| formula | symmetry | functional | result |
|---|---|---|---|
| CaNb₂S₆ | C2/m | N12-SX | theoretical band gap 1.80 eV |
| Nb6Mo5Ni | Immm | HISS | volume 16.1 Å³ per atom |